Computed values

PBEsol run on monoclinic GaIn2AlPSb3 (space group Pm) finished: calculated bandgap energy = 0.0 eV
HSE06 run on K4Be4AsP3 (space group Imm2) finished: calculated smallest direct gap = 1.640 eV